First-principles data

Mo1 Si4 Ti2 V1 (Pmm2, no. 25) | PET-OMat-S (machine-learned potential) | formation energy from the elements -0.39 eV/atom
Fe3SnAl2 (P4/mmm) | PET-OMat-S (machine-learned potential) | formation energy from the elements -0.09 eV/atom
Ge1 Pd1 Te4 (P2/m, no. 10) | HSE06 (remark: doubtful: it includes the strain energy of another functional's geometry) | formation energy from the elements -0.13 eV/atom
Hg2 Mg1 Se1 Te2 (Cm, no. 8) | PET-OMat-S (machine-learned potential) | formation energy from the elements -0.43 eV/atom
Ge1 Lu1 Ni4 (F-43m, no. 216) | r2SCAN | formation energy from the elements -0.31 eV/atom
Be3 S3 Te1 Zn1 (R3m, no. 160) | r2SCAN+rVV10 | formation energy from the elements -0.94 eV/atom
YCuGa5 (P4/mmm) | PET-OMat-S (machine-learned potential) | formation energy from the elements -0.33 eV/atom
SnTi2Te6 (P-31m) | rev-vdW-DF2 | formation energy from the elements -0.55 eV/atom
Sr5Ga (P4/mmm) | r2SCAN | formation energy from the elements -0.13 eV/atom
Mn1 Ta2 V3 (R-3m, no. 166) | r2SCAN+rVV10 | formation energy from the elements -0.21 eV/atom
C4 Ti1 V3 (Pm-3m, no. 221) | HSE06 (remark: doubtful: it includes the strain energy of another functional's geometry) | formation energy from the elements -0.66 eV/atom
Al1 Se1 (Fm-3m, no. 225) | r2SCAN+SOC (remark: doubtful: it includes the strain energy of another functional's geometry) | formation energy from the elements -0.43 eV/atom
Mo3 Ta2 (Fmmm, no. 69) | LDA | formation energy from the elements -0.07 eV/atom
Na4Br3F (Pm-3m) | MS2 (remark: doubtful: it includes the strain energy of another functional's geometry) | formation energy from the elements -1.83 eV/atom
Al1 O3 Sc1 (Pmn2_1, no. 31) | HSE06 | formation energy from the elements -3.19 eV/atom
In1 O7 Ti2 Tl1 (C2, no. 5) | PBEsol | formation energy from the elements -2.20 eV/atom
Al3 B1 N1 P3 (Pmm2, no. 25) | PET-OMat-S (machine-learned potential) | formation energy from the elements -0.42 eV/atom
Ga1 In3 S4 (Cmcm, no. 63) | PBEsol | formation energy from the elements -0.51 eV/atom
Gd1 O1 Sn1 (C2/m, no. 12) | r2SCAN | formation energy from the elements -2.19 eV/atom
Cd1 Hg1 Se2 Te2 Zn2 (Cm, no. 8) | r2SCAN | formation energy from the elements -0.54 eV/atom
Cd2 Cs2 S4 Sr1 (C2/m, no. 12) | revTPSS (remark: doubtful: it includes the strain energy of another functional's geometry) | formation energy from the elements -1.22 eV/atom
I6 K2 Tl1 Y1 (R3, no. 146) | PBEsol | formation energy from the elements -1.45 eV/atom
Cd3In2GaBi3S3 (Cm) | PBEsol | formation energy from the elements -0.22 eV/atom
Mo2PtNi (Pmmm) | PBEsol | formation energy from the elements -0.17 eV/atom